Simulation summary

Crystal; Symmetry; Method; DD-r²SCANH E_g(min. direct) − E_g(fundamental) [eV]
CsGaS2-mC16; -; DD-r²SCANH with spin-orbit coupling; 0.02
Br2Cs3I4La; P-4; DD-r²SCANH with spin-orbit coupling; 0.00
BaHf2O6Pb; Fm-3m; DD-r²SCANH with spin-orbit coupling; 0.00
Na3SbS3 (trisodium thioantimonite); R3m; DD-r²SCANH with spin-orbit coupling; 0.25
BaC2O6Pb; Pm; DD-r²SCANH with spin-orbit coupling; 0.13
Ag2BaCeO4; C2/m; DD-r²SCANH with spin-orbit coupling; 0.09
Pb(OH)Cl; C2/m; DD-r²SCANH with spin-orbit coupling; 0.00
Na2BaSnS4; I-42m; DD-r²SCANH with spin-orbit coupling; 0.00